Compound & Symmetry & System & Theory & V/N [Å³/atom] \\
\hline
orthorhombic Si$_2$GeO$_6$ & C222 & (010)-plane biaxial strain: -1% & PET-MAD-S 1.6 (machine-learned potential) & 14 \\
CdZnTe2 & P-4m2 & -1.6% uniaxial strain along [001] & PBE & 33 \\
monoclinic Ti$_3$MoN$_2$ & Pc & - & PBE & 12 \\
orthorhombic SnMoO$_4$F$_2$ & Pmmm & - & PET-MAD-S 1.6 (machine-learned potential) & 15 \\